First-principles data

At the GW (G₀W₀@PBE) level, TiPtSi [F-43m] shows a computed smallest direct gap of 2.305 eV.